r²SCAN gives CrGe₅Te₆Se [R3m, rhombohedral] a D_calc of 5.86 g cm⁻³, a formation energy with respect to competing phases of 42 meV/atom, an E_coh of 3.15 eV/atom and a density of states at the Fermi level of 0.19 per eV per atom. rev-vdW-DF2 predicts that CsBi(CO₃)₂ [P2₁, monoclinic] has a formation energy per atom of -1.6 eV/atom. r²SCAN predicts that NaMnAs [P4/nmm, tetragonal] (temperature: 300) (remark: without scattering by spins) has a largest principal value of the r2SCAN BTE lattice thermal conductivity tensor at room temperature of 5.50 W m⁻¹ K⁻¹, a r2SCAN-BTE orientationally averaged lattice thermal conductivity at room temperature in the isotopically pure limit of 4.47 W m⁻¹ K⁻¹, a r2SCAN-BTE κl ∥ a at room temperature of 5.50 W m⁻¹ K⁻¹, a lattice thermal conductivity along the b axis at room temperature (BTE, r2SCAN) of 5.50 W m⁻¹ K⁻¹ and a phonon thermal conductivity along the c axis at room temperature from r2SCAN Boltzmann transport calculations of 2.41 W m⁻¹ K⁻¹. PBEsol, with the gap widened to HSE06's predicts that ZnAl₂GeSb₄ [I4̄2m, tetragonal] (carriers: both) has an electronic part of the relative permittivity after widening the bandgap to that of HSE06 of 13.0 and a total (electronic + ionic) dielectric constant with the gap shifted to that of HSE06 of 13.9. r²SCAN gives PdPtS₂(110) [P4₂/m, tetragonal] a surface energy of 1.1 J m⁻². r²SCAN gives the (100) surface of Pb3ZnO4 [P213] a surface energy of 0.4 J m⁻². the Boltzmann equation for a metal (on r2SCAN's electron-phonon coupling, with PBEsol's spin-orbit correction) predicts that Sc₅AsTe₅ [C2/m, monoclinic] has a r2SCAN electron mean free path at room temperature, including any spin-orbit correction of 6.7 nm, a phonon contribution to the electrical resistivity at room temperature at the r2SCAN level, with any spin-orbit coupling (SOC) correction included of 40.32 μΩ cm, a r2SCAN square-wire resistivity ρ (w = 8 nm, T = 300 K, any SOC correction included) of 54.4 μΩ cm, a Drude momentum relaxation time of electrons at room temperature in r2SCAN, with any spin-orbit coupling correction included of 13.7 fs, an electrical resistivity anisotropy ratio (max/min) of 1.34 and a smallest principal value of the phonon-limited resistivity tensor at room temperature of 35.86 μΩ cm. r²SCAN predicts that GaSi₂P [R3m, rhombohedral] has a V/N of 20 A^3/atom. r2SCAN+rVV10 gives Li₂Ca₄SbAsO₂ [P4/mmm, tetragonal] a formation energy per atom of -2.0 eV/atom. harmonic phonons (r2SCAN+U, with PBEsol+U's Born charges) gives BaMn3O4 [Pmmm] (element: O) a one-dimensional root-mean-square displacement of oxygen at 0 K from r2SCAN+U of 0.0615 Å and a one-dimensional root-mean-square displacement of oxygen at 298 K from r2SCAN+U of 0.091 Å. r2SCAN+D4 gives HfTe2 [R-3m] a modulus of elasticity in shear of 13 GPa and a Young's modulus E of 33 GPa. r²SCAN gives the (111) surface of La2MgO4 [P42/ncm] a surface energy of 1.1 J m⁻². HSE06 with spin-orbit coupling predicts that Ge₃As₂Te₆ [C2/m, monoclinic] has a CB-edge spin splitting Δc from HSE06 of 0.000 meV, a HSE06+SOC band gap of 0.34 eV, a HSE06 spin-splitting energy ΔE at the VBM of 0.000 meV, a coefficient of the k-linear term in the valence-band-edge spin splitting calculated with HSE06 of 0.00 eV Å, a HSE06 k-linear spin-splitting coefficient at the CBM of 0.00 eV Å and a HSE06+SOC band gap indirectness (E_dir − Eg) of 0.03 eV. r2SCAN+rVV10 predicts that Zn(IO₃)₂ [P2₁/c, monoclinic] has a D_calc of 5.39 g cm⁻³, a formation energy with respect to competing phases of 31 meV/atom and an E_coh of 3.06 eV/atom. In the lab, Zn(IO3)2 (phase not stated) shows a density of 5.063 g/cm³ (278 K). r²SCAN predicts that Pd₆Zn₇ [Immm, orthorhombic] has a net magnetization of 0.0 μB/atom. r²SCAN gives Sr₂Hf₂Ta₃Fe₄Sb₅S₂ [I4̄m2, tetragonal] a V/N of 20 A^3/atom. r²SCAN gives Cu₃Sn [P6₃/mmc, hexagonal] a root mean square Fermi velocity of 10.56 10⁵ m/s, a plasma frequency along the a axis of 7.05 eV, a plasma energy along the b direction of 7.05 eV and a c-axis plasma frequency of 7.19 eV. r²SCAN predicts that Zn3SeS2 [Cmc21] has a bulk elastic modulus of 73 GPa. TASK gives Cs₂Cu₂TiSe₄ [P4₂/mcm, tetragonal] a calculated TASK band gap indirectness (E_dir − Eg) of 0.23 eV. r²SCAN gives Si₂Te₃(001) [C2/m, monoclinic] a surface energy of 0.0 J m⁻². r2SCAN+rVV10 gives RbRhS₂ [R3̄m, rhombohedral] a formation energy per atom of -0.9 eV/atom. r2SCAN+D4 gives Ti₂Zn₂N [P3̄m1, trigonal] a D_calc of 6.05 g cm⁻³, a formation energy with respect to competing phases of 29 meV/atom and a density of states at the Fermi level of 0.40 per eV per atom. r²SCAN gives CaAl₉Bi₂Sb₇Te [R3m, rhombohedral] a D_calc of 4.60 g cm⁻³ and an E_coh of 3.31 eV/atom. r2SCAN+U gives Ca₃Mn₂W₂O₁₂ [P1, triclinic] (remark: without LO-TO splitting) a top zone-centre optical mode of 874 cm^-1. r²SCAN predicts that Ti₃GeN [Cmcm, orthorhombic] has a bulk elastic modulus of 180 GPa. r2SCAN+rVV10 gives LaYZnGaGeAsO₂ [R3m, rhombohedral] a modulus of elasticity in shear of 46 GPa and a Young's modulus E of 118 GPa. HSE gives Bi₁₂SnO₂₀ [I23, cubic] a net magnetization of 0.0 μB/atom. r²SCAN predicts that Mn₃Co₄Ge [I4/mmm, tetragonal] has a bulk elastic modulus of 206 GPa. perturbation theory (r2SCAN) predicts that changchengite (BiIrS) (temperature: 600, bands: hse06, carriers: holes, doping: 19) has an AMSET input high-frequency relative permittivity of 19.2. r2SCAN+rVV10 gives NF₃(201) [P2₁3, cubic] a surface energy of 0.1 J m⁻². r²SCAN predicts that the (100) surface of Sr3RuO5 [P4/mbm] has a work function Φ of 3.2 eV. r2SCAN+rVV10, from the optical spectrum gives Li22Cu7Ge7Te4 [R3m] an ωp,intra of 3.67 eV.